According to rVV10, W2Se3Te (Cm) (remark: doubtful: it relaxed to a cell whose proportions differ from the given one's by over 8%) has a highest zone-centre vibration of the computed cell of 274.0 cm⁻¹. According to r2SCAN, Li2BiAsO6 (C2) has a highest zone-centre vibration of the computed cell of 670.3 cm⁻¹. At the MACE-MPA-0 (machine-learned potential) level, MgGeZn2S2O2 (Pmm2) shows a highest zone-centre vibration of the computed cell of 502.8 cm⁻¹. According to MACE-MPA-0 (machine-learned potential), AgSbSe2S (Cmc21) has a highest zone-centre vibration of the computed cell of 326.8 cm⁻¹. According to r2SCAN, Cu2Al2S3O (Pm) has a highest zone-centre vibration of the computed cell of 550.5 cm⁻¹. According to MACE-MPA-0 (machine-learned potential), HfO (P-62m) has a highest zone-centre vibration of the computed cell of 469.7 cm⁻¹. According to PBEsol, MgMn3SeTe3 (C2) (on the lattice of MgMn3STe3) has a highest zone-centre vibration of the computed cell of 287.8 cm⁻¹ and a largest spin moment on one atom of 4.020 μB. According to PBEsol, Cr (Im-3m) has a highest zone-centre vibration of the computed cell of 303.6 cm⁻¹, a Poisson's ratio (Hill average) of 0.295, a longitudinal speed of sound in a polycrystal of 7.746 km/s, a transverse speed of sound in a polycrystal of 4.180 km/s and an elastic Debye temperature of 622.5 K. As measured, it has a Poisson's ratio of 0.21 (bcc), a longitudinal speed of sound of 6.61 km/s, a transverse speed of sound of 4.01 km/s and a Debye temperature of 600 K (calorimetric). According to HSE06+D3, Ga4TeSeS2 (Cm) has a highest zone-centre vibration of the computed cell of 343.3 cm⁻¹ and an energy of mixing from Ga2SeS and Ga2TeS in the C2/m structure of 8.267 meV/atom. At the EAM (force field) level, Cu2NiCo (P4/mmm) shows a highest zone-centre vibration of the computed cell of 307.1 cm⁻¹. According to r2SCAN, SnGe3O8 (Immm) has a highest zone-centre vibration of the computed cell of 855.1 cm⁻¹ and an energy of mixing from GeO2 and SnO2 in the P42/mnm structure of 42.49 meV/atom. At the Stillinger-Weber (force field) level, CdHgTe2 (Pmn21) shows a highest zone-centre vibration of the computed cell of 218.1 cm⁻¹ and an energy of mixing from CdTe and HgTe in the P42/mnm structure of -0.620 meV/atom. At the PBE0-1/3+SOC level, Pb2Sn2SeSTe2 (Pm) (remark: doubtful: the cells may differ in a second way, such as a distortion that only some of them made, so their differences needn't come from the stated change) shows a highest zone-centre vibration of the computed cell of 200.4 cm⁻¹. According to SevenNet-0 (machine-learned potential), BaAg2SiTeS2Se (Cm) has a highest zone-centre vibration of the computed cell of 495.2 cm⁻¹. According to SevenNet-0 (machine-learned potential), NaTi2BiO6 (R3) has a highest zone-centre vibration of the computed cell of 756.0 cm⁻¹. At the PET-MAD-S 1.6 (machine-learned potential) level, ZnCdAs2P2 (P1) shows a highest zone-centre vibration of the computed cell of 360.9 cm⁻¹ and an energy of mixing from CdAsP and ZnAsP in the I212121 structure of 1.447 meV/atom. At the PET-OMat-S (machine-learned potential) level, Na2NiPd2 (C2/m) shows a highest zone-centre vibration of the computed cell of 271.0 cm⁻¹ and an energy of mixing from Na2Pd3 and Na2Ni3 in the Immm structure of -16.18 meV/atom. According to PET-OMat-S (machine-learned potential), GeNb2GaSb2 (P-4m2) has a highest zone-centre vibration of the computed cell of 234.4 cm⁻¹. At the r2SCAN level, Zn2CdC3N6 (C2/m) shows a highest zone-centre vibration of the computed cell of 2059 cm⁻¹ and an energy of mixing from CdCN2 and ZnCN2 in the R-3m structure of 9.456 meV/atom. According to r²SCAN+D3(BJ), Hg2I4BrCl (P1) has a highest zone-centre vibration of the computed cell of 305.3 cm⁻¹ and an energy of mixing from HgI2Cl and HgI2Br in the P1 structure of 1.340 meV/atom. At the r²SCAN+rVV10 level, Tl2ICl (Pm) shows a highest zone-centre vibration of the computed cell of 116.0 cm⁻¹ and an energy of mixing from TlI and TlCl in the Cmcm structure of 44.60 meV/atom. According to PBEsol, zinc blende MgS has a highest zone-centre vibration of the computed cell of 333.7 cm⁻¹. According to MACE-MPA-0 (machine-learned potential), CuS (P42/mmc) has a highest zone-centre vibration of the computed cell of 303.4 cm⁻¹. According to PET-OMat-S (machine-learned potential), SrNbO2 (C2/m) (keeping the SrVO2 lattice) (remark: doubtful) has a highest zone-centre vibration of the computed cell of 412.2 cm⁻¹.